Calculated properties

[HISS+SOC] Pt3Al (Pm-3m), -0.8% biaxial strain in the (110) plane: theoretical Eg = 0.00 eV
[MS1] GeSi2 (P3m1), -2.4% uniaxial strain along [0001]: theoretical Eg = 0.88 eV
[MS1] PtNb7 (I4/mmm, No. 139): D(E) averaged from about 0.2 eV below to about 0.2 eV above EF = 0.757 states/eV per atom
[PET-OMAD-S (machine-learned potential)] Ag2MoWTa4 (Amm2, No. 38): cell volume per atom = 16.9 Å3/atom